DFT results

At the PBEsol level, diffusion of the N self-interstitial along the (10-11) twin boundary in WC-type TaN (remark: not checked against measurements) shows a segregation energy relative to the same defect in bulk TaN (negative = favourable) of -3.95 eV.